Computed values

| crystal | space group | method | remark | top optical phonon [cm-1] |
|---|---|---|---|---|
| RbYTe2 | P63/mmc | PBEsol | without LO-TO splitting | 190 |